Simulation summary

## Rb₃TaSe₂Po₂ [#42], (110) surface plane, 12.7 Å film
r²SCAN results
E_vac − E_VBM: 4.97 eV

## Sc₂AlN₃ [#59], Sc-site In (site 2 of 2), 1 in 16
HSE results
calculated largest energy gap near the Fermi level: 1.653 eV
calculated E_LUMO − E_HOMO: 1.653 eV

## Sc₂FeSi₂ [#12], (010) surface plane, 3.9 Å film
PBEsol+DMFT results
calculated band gap Eg: 0.00 eV

## CaNi3Al2 [P6/mmm], Ba substituting for Ca, 1 in 6
GGA-PBEsol results
density of states within about 0.4 eV of the Fermi energy: 0.458 states/eV per atom

## Al₂PN [#8], P-site O (site 1 of 2), 1 in 9
r²SCAN results
remark: doubtful: a label or description may not fit the structure that was computed
average distance from the impurity site to the 4 nearest atoms: 2.122 Å

## Zr2Fe8Si3Ge [Amm2]
HSE results
remark: doubtful
formation energy per atom: -0.34 eV/atom

## YRu₆As₄ [#187], As-site Si (9-fold site), 1 in 12
HSE results
ΔE_sub: -0.77 eV

## ScSbTe [#62], (100) surface plane, 15.0 Å film
BEEF-vdW results
density of states within about 0.2 eV of the Fermi energy: 0.345 states/eV per atom

## Mg2Rh5B2Ge [P4/mbm], Zn substituting for Mg, 25% Zn
r²SCAN results
density of states within about 0.4 eV of the Fermi energy: 0.212 states/eV per atom

## In₂Al [#15], Al-site Ga, 1 in 8
r²SCAN results
density of states within about 0.4 eV of the Fermi energy: 0.390 states/eV per atom

## KRhSe₂ [#164]
r²SCAN results
volume per atom: 23.1 Å3/atom

## Ag₂CdSiSe₃Te [#8]
r²SCAN results
length of lattice vector a: 8.502 Å
lattice parameter b: 8.331 Å
lattice parameter c: 7.382 Å

## PtPdNi₂ [#166], (11-20) surface plane, 4.0 Å film
HSE results
remark: doubtful: the cells may be in different spin or electronic states, so their differences needn't come from the stated change
net magnetic moment μ: 0.82 Bohr magnetons per atom

## Na₃LiWO₅ [#2], (001) surface plane, 14.1 Å film
N12-SX results
remark: doubtful: it includes the strain energy of another functional's geometry
E_surf: 0.55 J/m^2

## Sr₂PdCu₃Sn₄ [#21]
GGA-PBEsol results
density of states within about 0.4 eV of the Fermi energy: 0.446 states/eV per atom

## Ca₃AuIn₃Ge₂ [#157], neutral interstitial H, 27-atom cell
rev-vdW-DF2 results
density of states within about 0.4 eV of the Fermi energy: 0.260 states/eV per atom